crystal & system & theory & remark & result \\
\hline
a-InGaZnO₄ model prepared by cooling at 3 K/ps & O atom (bonded to 1 Ga and 3 Zn at 1.95 to 2.02 Å), quenched structure 4, no defects & LAK on r2SCAN geometries & such values missed their lab check; a learned potential made the glass; the sign means little, as η is near 1 & quadrupole coupling C_Q of ¹⁷O -2.09 MHz \\
amorphous In-Ga-Zn-O (In:Ga:Zn = 1:2:1) & O atom (bonded to 3 Ga; 3.49 Å from the defect) at an O vacancy (charge +2; the missing O was bonded to 3 Ga; nearest metals Ga at 2.5 Å, Ga at 2.6 Å, Ga at 2.8 Å, Zn at 3.5 Å and Ga at 3.6 Å) & DFT (r2SCAN) & such values missed their lab check; a learned potential made the glass; includes a lasting rearrangement of the glass & quadrupole coupling C_Q of ¹⁷O 5.65 MHz; field-gradient asymmetry η 0.11 \\
amorphous In₂O₃ (a-In₂O₃) & O atom (bonded to 4 In; 2.75 Å from the defect) at interstitial H (charge -1; as H on metal; nearest metals In at 1.8 Å, In at 1.9 Å, In at 2.8 Å, In at 2.9 Å and In at 3.5 Å) & LAK on r2SCAN geometries & such values missed their lab check; a learned potential made the glass; usually not the lowest form at this charge & quadrupole coupling C_Q of ¹⁷O -1.32 MHz \\
amorphous In-Ga-Zn-O (In:Ga:Zn = 1:1:4) & O atom (bonded to 1 In and 3 Zn at 1.97 to 2.17 Å), quenched structure 2, no defects & LAK on r2SCAN geometries & such values missed their lab check; a learned potential made the glass & quadrupole coupling C_Q of ¹⁷O -1.32 MHz \\
amorphous In-Ga-Zn oxide (In:Ga:Zn = 1:3:6) & O atom (bonded to 4 Zn; 3.98 Å from the defect) at interstitial H (charge -1; as a hydroxyl; nearest metals Ga at 2.4 Å, Zn at 2.5 Å, Zn at 2.6 Å, Zn at 2.7 Å and Ga at 2.9 Å) & DFT (r2SCAN) & such values missed their lab check; a learned potential made the glass; metals trap two of the electrons, and in HSE06 such forms are almost never as stable as charge +1; includes a lasting rearrangement of the glass; the sign means little, as η is near 1 & quadrupole coupling C_Q of ¹⁷O 1.57 MHz; field-gradient asymmetry η 0.99 \\
amorphous In-Ga-Zn oxide (In:Ga:Zn = 3:1:2) & O atom (bonded to 1 In and 2 Zn; 3.45 Å from the defect) at an O vacancy (charge +2; the missing O was bonded to 1 In, 1 Ga and 2 Zn; nearest metals Ga at 1.9 Å, In at 2.4 Å, Zn at 2.4 Å, Zn at 2.9 Å and Zn at 3.0 Å) & LAK on r2SCAN geometries & such values missed their lab check; a learned potential made the glass; includes a lasting rearrangement of the glass & quadrupole coupling C_Q of ¹⁷O 3.91 MHz \\
amorphous InZnO_x (In/Zn = 1/3) & O atom (bonded to 1 In and 3 Zn; 3.99 Å from the defect) at an O vacancy holding one H (charge -1; as H on metal; the missing O was bonded to 3 In and 1 Zn; nearest metals In at 1.7 Å, Zn at 2.0 Å, Zn at 2.2 Å, Zn at 2.7 Å and Zn at 3.0 Å) & LAK on r2SCAN geometries & such values missed their lab check; a learned potential made the glass; it may ionize in a larger cell; metals trap two of the electrons, and in HSE06 such forms are almost never as stable as charge +1; the sign means little, as η is near 1 & quadrupole coupling C_Q of ¹⁷O -1.26 MHz \\
amorphous In-Ga-Zn-O (In:Ga:Zn = 4:2:3) & O atom (bonded to 2 In and 1 Ga at 1.90 to 2.11 Å), quenched structure 1, no defects & HSE06 on r2SCAN geometries & such values missed their lab check; a learned potential made the glass & quadrupole coupling C_Q of ¹⁷O 5.35 MHz \\